DFT-r2SCAN gives WCrIr6 [No. 187] a nearest neighbours (Cr–Ir) of 2.69 Å, a nearest neighbours (Ir–Ir) of 2.69 Å and a nearest neighbours (W–Ir) of 2.70 Å. DFT-r2SCAN gives RbPaVO5 [No. 15] a nearest neighbours (V–O) of 1.78 Å, a nearest neighbours (Pa–O) of 2.12 Å and a nearest neighbours (Rb–O) of 2.71 Å. DFT-r2SCAN gives Sr2NiH4 [No. 59] a nearest neighbours (Ni–H) of 1.56 Å and a nearest neighbours (Sr–H) of 2.54 Å. r2SCAN+rVV10 gives C9H11Br2NO2 [No. 2] a nearest neighbours (H–O) of 1.00 Å, a nearest neighbours (C–H) of 1.09 Å, a nearest neighbours (C–O) of 1.20 Å, a nearest neighbours (C–N) of 1.47 Å, a nearest neighbours (C–C) of 1.51 Å and a nearest neighbours (C–Br) of 1.94 Å. r2SCAN+U predicts that Sr2Fe3Sb(PO4)6 [No. 146] has a nearest neighbours (P–O) of 1.51 Å, a nearest neighbours (Fe–O) of 1.94 Å, a nearest neighbours (Sb–O) of 1.96 Å and a nearest neighbours (Sr–O) of 2.53 Å. r2SCAN+rVV10 predicts that C11H15N3O5 [P21] has a nearest neighbours (H–O) of 0.98 Å, a nearest neighbours (C–H) of 1.09 Å, a nearest neighbours (C–O) of 1.22 Å, a nearest neighbours (N–N) of 1.30 Å and a nearest neighbours (C–N) of 1.34 Å. r2SCAN+U gives MgMn2V4O12 [C2] a nearest neighbours (V–O) of 1.65 Å, a nearest neighbours (Mn–O) of 2.03 Å and a nearest neighbours (Mg–O) of 2.07 Å. r2SCAN+rVV10 gives Ca4BiS2 [No. 63] a nearest neighbours (Ca–S) of 2.75 Å and a nearest neighbours (Ca–Bi) of 3.16 Å. DFT-r2SCAN gives Nb9Pt4Ga [No. 140] a nearest neighbours (Ga–Ga) of 2.61 Å, a nearest neighbours (Nb–Nb) of 2.61 Å and a nearest neighbours (Pt–Pt) of 2.61 Å. DFT-r2SCAN predicts that CuAu5Si [No. 123] has a nearest neighbours (Au–Si) of 2.55 Å, a nearest neighbours (Au–Au) of 2.85 Å and a nearest neighbours (Cu–Au) of 2.85 Å. DFT-r2SCAN predicts that Ba4HoPt3O12 [No. 12] has a nearest neighbours (Pt–O) of 1.97 Å, a nearest neighbours (Ho–O) of 2.19 Å and a nearest neighbours (Ba–O) of 2.74 Å. DFT-r2SCAN predicts that TbZn3 [No. 62] has a nearest neighbours (Zn–Zn) of 2.55 Å and a nearest neighbours (Tb–Zn) of 2.97 Å. r2SCAN+rVV10 predicts that C34H20N2O8 [P-1] has a nearest neighbours (H–O) of 1.02 Å, a nearest neighbours (C–H) of 1.08 Å, a nearest neighbours (C–O) of 1.21 Å, a nearest neighbours (C–C) of 1.37 Å and a nearest neighbours (C–N) of 1.39 Å. DFT-r2SCAN gives Cs2Mg3ScF12 [No. 166] a nearest neighbours (Mg–F) of 1.96 Å, a nearest neighbours (Sc–F) of 2.01 Å and a nearest neighbours (Cs–F) of 3.21 Å. DFT-r2SCAN gives Ag7Zn2GaSn2 [No. 65] a nearest neighbours (Ag–Ag) of 2.73 Å, a nearest neighbours (Ag–Zn) of 2.77 Å, a nearest neighbours (Ag–Sn) of 2.79 Å and a nearest neighbours (Ag–Ga) of 2.88 Å. DFT-r2SCAN gives LiPrGe [No. 189] a nearest neighbours (Li–Ge) of 2.78 Å and a nearest neighbours (Pr–Ge) of 3.08 Å. r2SCAN+rVV10 gives CmI2Br [No. 12] a nearest neighbours (Cm–Br) of 2.86 Å and a nearest neighbours (Cm–I) of 3.08 Å. DFT-r2SCAN predicts that Hf4InGeC2 [No. 187] has a nearest neighbours (Hf–C) of 2.26 Å, a nearest neighbours (Hf–Ge) of 2.86 Å and a nearest neighbours (Hf–In) of 3.13 Å. DFT-r2SCAN gives Cs2Li3AlO4 [No. 72] a nearest neighbours (Al–O) of 1.79 Å, a nearest neighbours (Li–O) of 1.97 Å and a nearest neighbours (Cs–O) of 3.19 Å. r2SCAN+rVV10 predicts that C15H13ClNO2PSe [No. 2] has a nearest neighbours (P–Se) of 2.08 Å. r2SCAN+rVV10 gives Cs6Au3ICl2 [No. 12] a nearest neighbours (Cs–Cl) of 3.46 Å, a nearest neighbours (Cs–Au) of 3.48 Å and a nearest neighbours (Cs–I) of 3.70 Å. r2SCAN+U gives Ag2NiRhO4 [No. 10] a nearest neighbours (Rh–O) of 1.99 Å, a nearest neighbours (Ni–O) of 2.02 Å and a nearest neighbours (Ag–O) of 2.07 Å. DFT-r2SCAN predicts that Co2Si3P [No. 115] has a nearest neighbours (Co–P) of 2.27 Å and a nearest neighbours (Co–Si) of 2.27 Å. DFT-r2SCAN predicts that Ba2YHfO6 [No. 225] has a nearest neighbours (Hf–O) of 2.07 Å, a nearest neighbours (Y–O) of 2.23 Å and a nearest neighbours (Ba–O) of 3.04 Å.